{"compound": "triclinic strontium tin nitride Sr4SnN4", "space_group": "No. 2", "method": "r²SCAN", "volume [Å³/atom]": 19}
{"compound": "cubic beryllium tungsten sulfide Be15WS16", "space_group": "No. 217", "method": "r²SCAN", "density [g/cm³]": 2.90, "energy above competing phases [meV/atom]": 151, "cohesive energy [eV/atom]": 4.54}
{"compound": "orthorhombic scandium telluride Sc2Te3", "space_group": "No. 70", "method": "HSE06", "theoretical least direct gap [eV]": 0.70, "theoretical band gap with spin-orbit coupling [eV]": 0.36}
{"compound": "cubic Dy-Tl compound DyTl3", "space_group": "No. 221", "system": "(211)-oriented surface", "method": "r²SCAN", "surface energy [J/m2]": 0.7}
{"compound": "InZr2Te4", "space_group": "P2/m", "method": "r2SCAN+rVV10", "net moment [μB/atom]": 0.0}
{"compound": "tetragonal Ba3InSe4Cl", "space_group": "No. 140", "method": "r2SCAN+rVV10", "density [g/cm³]": 5.30, "energy above competing phases [meV/atom]": -1, "cohesive energy [eV/atom]": 4.45}
{"compound": "orthorhombic CuMg28AuAl2O32", "space_group": "No. 65", "method": "r2SCANh", "energy of formation [eV/atom]": -2.8}
{"compound": "triclinic gallium sulfide GaS2", "space_group": "No. 2", "method": "HSE06+D3", "theoretical least direct gap [eV]": 2.24, "theoretical band gap with spin-orbit coupling [eV]": 2.16, "density [g/cm³]": 3.49, "energy above competing phases [meV/atom]": 116}
{"compound": "tetragonal Zn5SeS4", "space_group": "No. 82", "method": "G0W0 with spin-orbit coupling", "theoretical band gap [eV]": 3.5}
{"compound": "ThRh2Ge2", "space_group": "I4/mmm", "method": "r²SCAN", "shear modulus [GPa]": 75, "Young's modulus [GPa]": 194}
{"compound": "hexagonal Zr2N2Se", "space_group": "No. 194", "method": "HSE06", "theoretical least direct gap [eV]": 2.48, "theoretical band gap with spin-orbit coupling [eV]": 1.11, "density [g/cm³]": 6.35, "energy above competing phases [meV/atom]": -154}
{"compound": "tetragonal Sr-Hg-Bi compound Sr8HgBi5", "space_group": "No. 82", "method": "r2SCAN+rVV10", "density [g/cm³]": 6.26, "energy above competing phases [meV/atom]": 27, "cohesive energy [eV/atom]": 3.10, "states at Fermi level [per eV per atom]": 0.13}